Simulation summary

PBE0 predicts that N substituting for O in SrRuTeO6 in P312 (1 in 18) has a calculated widest gap near the Fermi level of 2.510 eV, a calculated gap between filled and empty levels of 2.510 eV, a net spin moment of the cell of 5 μB and a largest spin moment on one atom of 1.333 μB. DFT (PBEsol) gives a free-standing 2D crystal of Mn₂CoO₆ (remark: doubtful: the moment doesn't fit the electron count, so bands are partly filled on this k-mesh) a density of states within about 0.4 eV of the Fermi level of 0.552 states/eV per atom, a spin polarisation near the Fermi level of -11.59 % and a largest spin moment on one atom of 2.507 μB. HSE06 hybrid DFT predicts that the tetragonal Sc₂Sb(101) surface in P4/nmm, #129 (3.7-Å-thick slab) has a calculated band gap of 0.0 eV. DFT (PBEsol) predicts that a vanadium dopant on a Mo site in orthorhombic W₂MoAl in Ama2, #40 (1 out of 8) has a substitution energy of -0.1 eV. DFT (PBEsol) gives triclinic Rb₄SiO₄ in P1̄, #2 a volume of 20 Å³/atom. LAK gives a Si dopant on an Al site (site 2 of 3) in orthorhombic Ga₅Al₃AsSb₇ in Pmm2, #25 (1 out of 6) (remark: doubtful: it includes the strain energy of another functional's geometry) a substitution energy of 1.3 eV. DFT-LDA gives a neutral Ag vacancy (next to 10 Ag and 2 Cr) in tetragonal CrAg₈ in I4/mmm, #139 (chromium-rich, 27 atoms/cell) (remark: doubtful: it includes the strain energy of another functional's geometry) a defect formation energy of 1.6 eV. HSEsol predicts that orthorhombic Ti₂NbGe₆ in C222, #21 has a density of states within about 0.2 eV of the Fermi level of 0.275 states/eV per atom. optB86b-vdW predicts that a neutral Li interstitial in monoclinic Ge₄Si₃ in Cm, #8 (42 atoms/cell) has a calculated widest gap near the Fermi level of 0.471 eV and a calculated gap between filled and empty levels of 0.000 eV. r2SCAN meta-GGA gives the tetragonal Al₂SiTe(110) surface in I4̄2d, #122 (18.9-Å-thick slab) an electron affinity of 4.3 eV. r2SCAN meta-GGA predicts that a Co dopant on a Ti site in L12 TiPd₃ (1 out of 8) has a lattice constant a of 3.894 Å, a mean distance from the doped site to its 12 nearest neighbours of 2.765 Å and a change in volume per atom of -0.345 %. PET-OMat-S (machine-learned potential) gives a neutral C vacancy (next to 2 Ti, 3 V and 1 Zr) in triclinic ZrTi₂V₃C₆ in P1̄, #2 (24-atom simulation cell, with respect to the elemental phases) a defect formation energy of 0.1 eV. PBEsol+DMFT gives the tetragonal Zr₂PdAl(110) surface in P4/mmm, #123 (4.2-Å-thick slab) a largest lasting moment of a d shell in the paramagnet of 0.000 μB, a largest instantaneous moment of a d shell of 0.797 μB and a mass enhancement of the quasiparticles of 1.003. HSE12s predicts that Ca2Au3Sn2 in C2/m has a density of states within about 0.4 eV of the Fermi level of 0.269 states/eV per atom. PET-OMAD-S (machine-learned potential) gives tetragonal SrCaMg₈Ge₆ in I4/mmm, #139 a transverse speed of sound in a polycrystal of 2.784 km/s and an elastic Debye temperature of 328.7 K. HSE06 hybrid DFT predicts that an As dopant on a Si site (4-fold site) in tetragonal Ba₂MgAu₄Si₃ in P4̄m2, #115 (1 out of 12) has a density of states within about 0.4 eV of the Fermi level of 0.343 states/eV per atom. r2SCAN meta-GGA gives monoclinic CrPd₃Pt in Cm, #8 a bulk modulus of 184 GPa. DFT (PBEsol) predicts that trigonal In₄PAsSb₂ in P3m1, #156 has an elastic constant C44 of 18.83 GPa, a Poisson's ratio (Hill average) of 0.306, a Vickers hardness (empirical estimate) of 3.337 GPa, a longitudinal speed of sound in a polycrystal of 3.793 km/s, a transverse speed of sound in a polycrystal of 2.006 km/s and an elastic Debye temperature of 213.5 K. r2SCAN+rVV10 gives the hexagonal Y₃Rh₂NiIn₃(101̄0) surface in P6̄2m, #189 (12.8-Å-thick slab) a work function of 3.4 eV. PBEsol+DMFT gives trigonal Sr₃NbFe₂O₉ in P3̄m1, #164 a largest lasting moment of a d shell in the paramagnet of 4.203 μB and a largest instantaneous moment of a d shell of 4.301 μB. r2SCAN+rVV10 predicts that tetragonal CoNiAu₂Sn₈ in I4/mmm, #139 (remark: doubtful) has an energy of mixing from NiAuSn4 and CoAuSn4 in the P4/mmm structure of -1.657 meV/atom. r2SCAN+D3(BJ) gives orthorhombic GaAlSe₃ in Cmc2₁, #36 an energy of formation of -0.8 eV/atom. r2SCAN+rVV10 gives a sheet of TeSe2 in C2/m (2 layers) an electron affinity of 4.0 eV. BEEF-vdW gives neutral antisite Cr on the Nb sublattice in monoclinic Nb₂MoCrN₄ in C2/m, #12 (32 atoms/cell) a density of states within about 0.4 eV of the Fermi level of 0.312 states/eV per atom, a spin polarisation near the Fermi level of 1.12 %, a net spin moment of the cell of 0.165 μB and a largest spin moment on one atom of 2.385 μB.